{"compound": "hexagonal CrSi2", "system": "vanadium at the Si position, 1 in 18", "method": "PET-OMat-S (machine-learned potential)", "substitution energy E_sub [eV]": 0.65}
{"compound": "TiAu8", "space_group": "I4/mmm", "system": "Pt substituting for Au (next to 11 Au and 1 Ti), 1 in 24", "method": "TM", "remark": "doubtful: it includes the strain energy of another functional's geometry", "substitution energy E_sub [eV]": -0.18}
{"compound": "Mg3BN3", "space_group": "P6_3/mmc, no. 194", "system": "P at the N position (5-fold site), 1 in 24", "method": "LDA", "remark": "doubtful: it includes the strain energy of another functional's geometry", "substitution energy E_sub [eV]": 2.99}
{"compound": "Sr-Au-Ga compound Sr5Au2Ga", "space_group": "Fmmm, no. 69", "system": "Cd at the Ga position, 1 in 4", "method": "HSE06", "substitution energy E_sub [eV]": 0.03}
{"compound": "platinum nickel silicide PtNi2Si3", "space_group": "R3m, no. 160", "system": "Sn at the Si position (site 1 of 3), 1 in 12", "method": "r2SCAN", "substitution energy E_sub [eV]": 0.43}
{"compound": "orthorhombic CuGeO3", "system": "Al at the Cu position, 1 in 8", "method": "r2SCAN+D3(BJ)", "remark": "not the ground state; doubtful", "substitution energy E_sub [eV]": -5.08}
{"compound": "Ca-Y-Pt-Sn compound CaYPt4Sn2", "space_group": "P-6m2, no. 187", "system": "Ag at the Pt position (next to 3 Ca, 4 Pt, 3 Sn and 1 Y), 1 in 16", "method": "r2SCAN-L", "remark": "doubtful: it includes the strain energy of another functional's geometry", "substitution energy E_sub [eV]": 0.98}
{"compound": "Cu3SbTe4", "space_group": "I-42m", "system": "Zn substituting for Cu (site 2 of 2), 1 in 12", "method": "PET-MAD-S 1.6 (machine-learned potential)", "substitution energy E_sub [eV]": -0.62}
{"compound": "cubic Laves phase LaRh2", "system": "Ag at the Rh position, 1 in 16", "method": "LDA", "remark": "doubtful: it includes the strain energy of another functional's geometry", "substitution energy E_sub [eV]": 0.71}
{"compound": "zirconium selenide ZrSe3", "space_group": "P2_1/m, no. 11", "system": "Ge at the Se position (site 2 of 3), 1 in 24", "method": "PET-OMat-S (machine-learned potential)", "remark": "doubtful: it includes the strain energy of another functional's geometry", "substitution energy E_sub [eV]": 1.12}
{"compound": "hafnium indium nitride Hf6InN", "space_group": "R-3, no. 148", "system": "As at the N position, 1 in 4", "method": "SOGGA11", "substitution energy E_sub [eV]": 2.96}
{"compound": "C54 RuAl2", "system": "Mn at the Ru position, 1 in 16", "method": "PBEsol", "substitution energy E_sub [eV]": 1.70}
{"compound": "Sr-Mg-Cu-Ga compound SrMgCu2Ga2", "space_group": "C2/m, no. 12", "system": "Zn at the Mg position, 1 in 4", "method": "r2SCAN", "substitution energy E_sub [eV]": 0.41}
{"compound": "Zr3TiTe8", "system": "Bi substituting for Te (next to 1 Ti and 2 Zr) in a sheet, 1 in 24", "method": "r2SCAN", "remark": "doubtful", "substitution energy E_sub [eV]": 1.75}
{"compound": "YTaN2", "space_group": "R-3m", "system": "S substituting for N, 1 in 14", "method": "MACE-MPA-0 (machine-learned potential)", "substitution energy E_sub [eV]": 1.31}
{"compound": "Ge4Si3", "space_group": "Imm2, no. 44", "system": "P at the Si position (site 6 of 6), 1 in 12", "method": "PBEsol", "substitution energy E_sub [eV]": 0.44}
{"compound": "iron cobalt arsenide FeCoAs", "space_group": "P-62m, no. 189", "system": "Ru at the Fe position, 1 in 9", "method": "PET-OMat-S (machine-learned potential)", "substitution energy E_sub [eV]": -0.03}
{"compound": "Sc2PBi", "space_group": "P6_3/mmc, no. 194", "system": "Sn at the Bi position, 1 in 8", "method": "HSE06", "substitution energy E_sub [eV]": 0.61}
{"compound": "Ta-Au compound TaAu4", "space_group": "I4/mmm, no. 139", "system": "Ti at the Ta position, 1 in 5", "method": "MS1", "remark": "doubtful: it includes the strain energy of another functional's geometry", "substitution energy E_sub [eV]": -0.80}
{"compound": "tantalum silicide TaSi2", "space_group": "P3_212, no. 153", "system": "vanadium at the Si position, 1 in 18", "method": "SevenNet-0 (machine-learned potential)", "substitution energy E_sub [eV]": 0.52}
{"compound": "zirconium germanide Zr5Ge4", "space_group": "P6_3/mcm, no. 193", "system": "Nb at the Zr position (8-fold site), 1 in 20", "method": "r2SCAN", "substitution energy E_sub [eV]": 0.37}
{"compound": "Hf-Mn-Ga compound HfMn2Ga5", "space_group": "C2/m, no. 12", "system": "Ta at the Hf position, 1 in 4", "method": "HSE06", "remark": "doubtful: it includes the strain energy of another functional's geometry", "substitution energy E_sub [eV]": 1.18}
{"compound": "Ta-Mo compound Ta6Mo", "space_group": "R-3m, no. 166", "system": "Nb at the Ta position (next to 3 Mo and 11 Ta), 1 in 24", "method": "r2SCAN+SOC", "remark": "doubtful: it includes the strain energy of another functional's geometry", "substitution energy E_sub [eV]": 0.06}
{"compound": "inverse Heusler Fe2CoGe", "system": "Mg at the Co position, 1 in 8", "method": "PET-OMat-S (machine-learned potential)", "substitution energy E_sub [eV]": 1.36}
{"compound": "rubidium manganese fluoride Rb2MnF5", "space_group": "P4/mmm, no. 123", "system": "Ge at the Mn position, 1 in 4", "method": "PBEsol", "substitution energy E_sub [eV]": 0.72}
{"compound": "AgIn2AsS2", "space_group": "I-4m2, no. 119", "system": "Te at the As position, 1 in 5", "method": "PBEsol", "substitution energy E_sub [eV]": 0.48}
{"compound": "TiMnFe4", "space_group": "F-43m", "system": "Nb substituting for Ti, 1 in 4", "method": "r2SCAN+rVV10", "remark": "doubtful", "substitution energy E_sub [eV]": 0.09}
{"compound": "CaGaAlS4", "space_group": "C2/c", "system": "Zn substituting for Ga, 1 in 6", "method": "MACE-MPA-0 (machine-learned potential)", "substitution energy E_sub [eV]": 0.31}
{"compound": "Sr-Zn-Al-Sn compound Sr2Zn4AlSn3", "space_group": "P-4m2, no. 115", "system": "La at the Sr position, 1 in 8", "method": "PBEsol", "substitution energy E_sub [eV]": -0.38}
{"compound": "Co-Au-Cu-Sn compound CoAu2CuSn4", "space_group": "P2/m, no. 10", "system": "Cd at the Cu position, 1 in 4", "method": "r2SCAN", "substitution energy E_sub [eV]": 0.86}
{"compound": "Ta2Cr", "space_group": "I4/mmm", "system": "Ti substituting for Cr, 1 in 9", "method": "HSE06", "substitution energy E_sub [eV]": -0.09}
{"compound": "bismuth indium manganese oxide BiInMn2O6", "space_group": "R3, no. 146", "system": "Sb at the Bi position, 1 in 4", "method": "HSE06", "substitution energy E_sub [eV]": -1.71}